Simulation summary

With DFT (r2SCAN), we obtain for Pd5Ag2Si3 (space group P4/mmm) a cell volume per atom of 15.9 A^3/atom.

With r²SCAN+rVV10, we obtain for AlTiS3 (space group R3m) a cell volume per atom of 18.1 A^3/atom.

Calculations on NbVF6 (space group P2/c) with r²SCAN+U yield a cell volume per atom of 14.6 A^3/atom.

Calculations on Ni2Cu3Cd4Zn3 (space group Amm2) with r²SCAN+rVV10 yield a cell volume per atom of 14.3 A^3/atom.

With rev-vdW-DF2, we obtain for SiTeSe (space group P21/m) a cell volume per atom of 25.1 A^3/atom.

With r²SCAN+rVV10, we obtain for Bi2CoTe5 (space group C2/m) a cell volume per atom of 30.1 A^3/atom.

Calculations on Y2Co3Al (space group R-3m) with DFT (r2SCAN) yield a cell volume per atom of 16.8 A^3/atom.

Calculations on V2SnC MAX phase (space group P63/mmc) with DFT (r2SCAN) yield a cell volume per atom of 13.5 A^3/atom.